crystal, system, functional, remark, 0 K thermochemical threshold energy [eV]
Se(OH) + O⁺ + 2e⁻ channel in the electron ionization of gas-phase SeO(OH), -, PBE0-D3(BJ)//ωB97X-D3(BJ), not checked against measurements, 17.94
gas-phase dissociative ionization e⁻ + Ir(hfac)(C2H4) → Ir(hfac) + C2H4⁺ + 2 e⁻, hfac: hexafluoroacetylacetonato, ωB97M-V//ωB97X-D3(BJ), not checked against measurements, 12.70